crystal & symmetry & method & result \\
\hline
Sr2MgPd4Ge3 & P-4m2 & DFT-r2SCAN & resistivity × MFP, worst axis 24.1 ×10⁻¹⁶ Ω m² \\
Bi1 Si3 Zr5 & P6_3/mcm, No. 193 & DFT-r2SCAN & resistivity × MFP, worst axis 40.5 ×10⁻¹⁶ Ω m² \\
Y2NiS & Cmcm & DFT-r2SCAN & resistivity × MFP, worst axis 68.8 ×10⁻¹⁶ Ω m² \\
Ba3Mg2In & Cmmm & DFT-r2SCAN & resistivity × MFP, worst axis 28.7 ×10⁻¹⁶ Ω m² \\
As4 La8 P1 Se3 & R-3m, No. 166 & r²SCAN+rVV10 & resistivity × MFP, worst axis 23.7 ×10⁻¹⁶ Ω m² \\
Ni3Zn2Al & P4/mmm & DFT-r2SCAN & resistivity × MFP, worst axis 11.2 ×10⁻¹⁶ Ω m² \\
Hg1 La1 Rh1 & Cmcm, No. 63 & DFT-r2SCAN & resistivity × MFP, worst axis 23.1 ×10⁻¹⁶ Ω m² \\
Co1 Mn1 Si2 & P4/mmm, No. 123 & DFT-r2SCAN & resistivity × MFP, worst axis 23.7 ×10⁻¹⁶ Ω m²; current spin polarisation P 28 % \\
Au1 Bi3 Ni1 & P2_1/m, No. 11 & r²SCAN+rVV10 & resistivity × MFP, worst axis 22.8 ×10⁻¹⁶ Ω m² \\
V2Mo & C2/m & DFT-r2SCAN & resistivity × MFP, worst axis 7.75 ×10⁻¹⁶ Ω m² \\
HgSnBi2 & R-3m & r²SCAN+rVV10 & resistivity × MFP, worst axis 9.61 ×10⁻¹⁶ Ω m² \\
Ga5 Mg4 Sn1 & P4/mmm, No. 123 & DFT-r2SCAN & resistivity × MFP, worst axis 11.8 ×10⁻¹⁶ Ω m² \\